We ran HSE06 + Boltzmann transport with a constant relaxation time on Hf2CuGe4 (Cmcm, #63) (r2SCAN structure, axes c < a < b) (remark: the same calculation in r2SCAN missed its lab check on Hall coefficients for a constant mean free path; a component's sign depends on the scattering that is assumed; so anisotropic that a polycrystal's value can lie far from the mean) and found that its ordinary Hall coefficient for B ∥ a and ωcτ ≪ 1 at 295 K (RH < 0 for electrons) is 9.43 ×10⁻¹⁰ m³/C, its ordinary low-field Hall coefficient RH for B ∥ b at 295 K (negative for electrons) is -0.150 ×10⁻¹⁰ m³/C, its ordinary part of the weak-field Hall coefficient at 295 K for H//c (RH < 0 if electron-like) is 7.32 ×10⁻¹⁰ m³/C and its ordinary Hall coefficient R0 in the weak-field limit at 295 K, averaged over directions (negative for electron-like carriers) is 5.54 ×10⁻¹⁰ m³/C.